{"formula": "Co3(PO4)2·8H2O", "sg": "C2/m", "xc": "r²SCAN+U+rVV10", "principal component of the electric field gradient at the phosphorus site [×10²¹ V/m²]": 1.25, "asymmetry parameter of the electric field gradient at P": 0.66}
{"formula": "MnFeSi4", "sg": "P4/mmm", "xc": "r²SCAN", "principal component of the electric field gradient at the manganese site [×10²¹ V/m²]": 0.29, "asymmetry parameter of the electric field gradient at Mn": 0.00, "magnitude of e²qQ/h at the Mn site [MHz]": 2.31, "highest Mn NQR frequency [MHz]": 0.693, "principal component of the electric field gradient at the iron site [×10²¹ V/m²]": -5.94, "asymmetry parameter of the electric field gradient at Fe": 0.00}
{"formula": "Sc6Ga2CN", "sg": "Fm-3m", "xc": "r²SCAN", "principal component of the electric field gradient at the nitrogen site [×10²¹ V/m²]": 0.00}
{"formula": "Ca2Zr7O16", "sg": "R-3", "xc": "r²SCAN", "principal component of the electric field gradient at the calcium site [×10²¹ V/m²]": -1.17, "asymmetry parameter of the electric field gradient at Ca": 0.00, "magnitude of e²qQ/h at the Ca site [MHz]": 1.16, "highest Ca NQR frequency [MHz]": 0.248}